Simulation summary

ScPd2Cu [P4/mmm] by r2SCAN meta-GGA => ρ(300 K) 17.0 uOhm cm
TiNbGe2Si2 [F222] by DFT (PBEsol) => ρ(300 K) 13.6 uOhm cm
Ta4AuC2S [P-6m2] by DFT (PBEsol) => ρ(300 K) 34.0 uOhm cm
HfVAl2 [I4/mmm] by r2SCAN meta-GGA => ρ(300 K) 18.7 uOhm cm
Rh3Mg2In [P4/mmm] by DFT (PBEsol) => ρ(300 K) 4.8 uOhm cm
CuHf3N4 [Pm-3m] by r2SCAN meta-GGA => ρ(300 K) 15.1 uOhm cm
Ta5VCN2 [P3m1] by r2SCAN meta-GGA => ρ(300 K) 42.0 uOhm cm
NbW [Cmm2] by DFT (PBEsol) => ρ(300 K) 6.7 uOhm cm